Computed values

Within a collision-limit estimate on ωB97M(2)//PBE0-D3(BJ), the gas-phase reaction Se(NCO)2 → Se(NCO) + NCO (remark: not checked against measurements) is found to have a log10 of an upper bound on the high-pressure rate constant in s⁻¹ (200 °C) of -10.4, a log10 of an upper bound on the high-pressure rate constant in s⁻¹ (300 °C) of -5.4 and a log10 of an upper bound on the high-pressure rate constant in s⁻¹ (400 °C) of -1.9. Within a collision-limit estimate on PBE0-D3(BJ), the gas-phase reaction [Y(NHtBu)3]2 → 2 Y(NHtBu)3 (remark: not checked against measurements) is found to have a log10 of an upper bound on the high-pressure rate constant in s⁻¹ (200 °C) of -8.3, a log10 of an upper bound on the high-pressure rate constant in s⁻¹ (300 °C) of -3.4 and a log10 of an upper bound on the high-pressure rate constant in s⁻¹ (400 °C) of 0.1.